DFT results

Formula, Symmetry, System, Theory, Ionization potential (IP) [eV]
Pb3SnTe4, P4/mmm, "(001) surface, ending in PbTe over PbTe and SnTe, from the bulk band edges", r2SCAN+rVV10, 4.25
monoclinic C₄H₃KN₂O₄, C2/c, "(010)-oriented surface, top layer O, then H, from the bulk band edges", DFT-HSE06, 6.44